Computed values

Tetrakis(dimethylamido)hafnium adsorbed on a full inhibitor layer of pinacolborane (bound by HBpin + H* → BC6H12O2* + H2; 3.3 per nm²) on amorphous HfO2 with 6.7 OH per nm² (1.19 nm² cell) was studied in rev-vdW-DF2//r2SCAN+rVV10 (remark: not checked against measurements; one patch of a glass that a learned potential made), where its molecular adsorption energy (negative if bound) equals -0.60 eV.